DFT results

HfZr2PdNi3Sb4 (Pm), +1.6% biaxial strain in the (001) plane / r²SCAN / density of electronic states g(E) within roughly 0.4 eV on either side of the Fermi level 0.448 states/eV per atom / total energy per atom referenced to zero strain 4.644 meV per atom / mean in-plane normal stress in the tension-positive convention 2.386 GPa
Ti9O17 (P-1), -1% biaxial strain in the (010) plane / r²SCAN / density of electronic states g(E) within roughly 0.4 eV on either side of the Fermi level 0.495 states/eV per atom / total energy per atom referenced to zero strain 2.394 meV per atom / mean in-plane normal stress in the tension-positive convention -3.852 GPa
tetragonal USn3 (#123), +4.5% biaxial strain in the (110) plane / r²SCAN / density of electronic states g(E) within roughly 0.4 eV on either side of the Fermi level 0.687 states/eV per atom / maximum local spin moment 2.512 Bohr magnetons
cubic In3S4 (#227), +2% biaxial strain in the (001) plane / MS2 / density of electronic states g(E) within roughly 0.4 eV on either side of the Fermi level 0.328 states/eV per atom
L21 TiCo2Ge / SOGGA / density of electronic states g(E) within roughly 0.4 eV on either side of the Fermi level 0.538 states/eV per atom / spin polarization near EF -2.54 % / maximum local spin moment 1.009 Bohr magnetons
monoclinic Cr2ZrTiN4 (#12), spins up-up-down / r²SCAN / density of electronic states g(E) within roughly 0.4 eV on either side of the Fermi level 0.456 states/eV per atom / spin polarization near EF -20.02 % / maximum local spin moment 2.694 Bohr magnetons / energy relative to the ferromagnetically initialized state 217.2 meV per Cr atom
cubic W2AuSe4 (#227) / r2SCAN+SOC (remark: doubtful: the cells may be in different spin or electronic states, so their differences needn't come from the stated change) / density of electronic states g(E) within roughly 0.4 eV on either side of the Fermi level 0.844 states/eV per atom
orthorhombic VNiAs (#62), +3% uniaxial strain along [100], other dimensions held / GGA-PBEsol / density of electronic states g(E) within roughly 0.4 eV on either side of the Fermi level 0.864 states/eV per atom / total energy per atom referenced to zero strain 8.431 meV per atom / applied uniaxial stress (σ > 0 for tension) 7.117 GPa
tetragonal HfZr2NbSe8 (#139) / AM05 / density of electronic states g(E) within roughly 0.4 eV on either side of the Fermi level 0.762 states/eV per atom
TaVSe5 (P-1) / GGA-PBEsol / density of electronic states g(E) within roughly 0.4 eV on either side of the Fermi level 0.577 states/eV per atom
orthorhombic Ga3Al3N5P (#25), -0.5% uniaxial strain along [010] / DFT-LDA / density of electronic states g(E) within roughly 0.4 eV on either side of the Fermi level 0.043 states/eV per atom
monoclinic Ru2PdNiSiGe3 (#6) / HSE12s / density of electronic states g(E) within roughly 0.4 eV on either side of the Fermi level 0.224 states/eV per atom
trigonal PtSSe (#156), at 3 GPa / r2SCAN+D3(BJ) / density of electronic states g(E) within roughly 0.4 eV on either side of the Fermi level 0.222 states/eV per atom
monoclinic Pd3Bi2Se2 (#12) / GGA-PBEsol / density of electronic states g(E) within roughly 0.4 eV on either side of the Fermi level 0.341 states/eV per atom
cubic Rb2LiNiF6 (#225), spins alternating (111) planes / r²SCAN / density of electronic states g(E) within roughly 0.4 eV on either side of the Fermi level 0.272 states/eV per atom / maximum local spin moment 0.971 Bohr magnetons
SrMoFeP2 (I-4m2), spins parallel / r²SCAN / density of electronic states g(E) within roughly 0.4 eV on either side of the Fermi level 0.438 states/eV per atom / spin polarization near EF -13.49 % / maximum local spin moment 2.393 Bohr magnetons
triclinic Pt4PdNi7 (#2) / GGA-PBEsol / density of electronic states g(E) within roughly 0.4 eV on either side of the Fermi level 1.487 states/eV per atom / spin polarization near EF -47.84 % / maximum local spin moment 0.743 Bohr magnetons
orthorhombic Hf3Co2Ru2Si5 (#25) / r²SCAN / density of electronic states g(E) within roughly 0.4 eV on either side of the Fermi level 0.438 states/eV per atom
tetragonal Co6LiZnGa4 (#139), -0.5% biaxial strain in the (100) plane / r2SCAN+SOC / density of electronic states g(E) within roughly 0.4 eV on either side of the Fermi level 0.644 states/eV per atom
hexagonal Zr6GeSb2 (#189), P-62m order with 42% unlike pairs / r2SCAN-L / density of electronic states g(E) within roughly 0.4 eV on either side of the Fermi level 0.605 states/eV per atom
monoclinic Pd8Ga2Bi (#12) / GGA-PBEsol / density of electronic states g(E) within roughly 0.4 eV on either side of the Fermi level 0.450 states/eV per atom
CuPtCo2O4 (P2/c), at 6 GPa / GGA-PBEsol (remark: doubtful: two programs disagree under PBEsol) / density of electronic states g(E) within roughly 0.4 eV on either side of the Fermi level 0.523 states/eV per atom
triclinic MgY2Zn2Cd2 (#1) / GGA-PBEsol / density of electronic states g(E) within roughly 0.4 eV on either side of the Fermi level 0.600 states/eV per atom / ΔE vs. C2/m order 10.15 meV per atom
BaTl2O4 (Cmcm) / vdW-DF-cx / density of electronic states g(E) within roughly 0.4 eV on either side of the Fermi level 0.302 states/eV per atom
orthorhombic Co4RhNiAl6 (#44) / GGA-PBEsol / density of electronic states g(E) within roughly 0.4 eV on either side of the Fermi level 0.515 states/eV per atom / spin polarization near EF 6.50 % / maximum local spin moment 0.205 Bohr magnetons
GaP5 (Cc), at 6 GPa / PBEsol+D3(BJ) / density of electronic states g(E) within roughly 0.4 eV on either side of the Fermi level 0.245 states/eV per atom
tetragonal MnFe3 (#123) / HSE / density of electronic states g(E) within roughly 0.4 eV on either side of the Fermi level 0.576 states/eV per atom / spin polarization near EF -68.18 % / maximum local spin moment 3.319 Bohr magnetons
monoclinic SnCd5Se3TeS2 (#8) / r²SCAN / density of electronic states g(E) within roughly 0.4 eV on either side of the Fermi level 0.065 states/eV per atom
trigonal ZrSn3S7Te (#156), +1.6% uniaxial strain along [1-100] / DFT-LDA / density of electronic states g(E) within roughly 0.4 eV on either side of the Fermi level 0.169 states/eV per atom
hexagonal MoAl5 (#182) / HSE12s / density of electronic states g(E) within roughly 0.4 eV on either side of the Fermi level 0.154 states/eV per atom / structural energy difference relative to the P321 form -3.39 meV per atom
orthorhombic La8IrRuZn6 (#65), at 1 GPa / GGA-PBEsol / density of electronic states g(E) within roughly 0.4 eV on either side of the Fermi level 0.777 states/eV per atom
rhombohedral Mo7Co6 (#166) / MS-PBEl / density of electronic states g(E) within roughly 0.4 eV on either side of the Fermi level 0.960 states/eV per atom